The (011) facet of Cu₄Ti₃O₈ in P2/c, No. 13 was studied in DFT (r2SCAN), where its ionization potential equals 5.6 eV.
Within r2SCAN+U, AuCrF3 in P4mm is found to have a volume per atom of 15 Å^3/atom.
Within r2SCAN+rVV10, La₂FeRhTe₆ in P2₁/c, No. 14 is found to have a ρ_calc of 7.36 g/cm³, a signed distance to the hull of all other phases (positive above) of 85 meV per atom, a cohesive energy per atom of 4.47 eV atom⁻¹ and a total density of states (TDOS) at EF of 0.36 per eV per atom.
GaHfN in Pm, No. 6 was studied in DFT (r2SCAN), where its ρ_calc equals 10.38 g/cm³, its signed distance to the hull of all other phases (positive above) equals 61 meV per atom, its cohesive energy per atom equals 5.88 eV atom⁻¹ and its total density of states (TDOS) at EF equals 0.18 per eV per atom.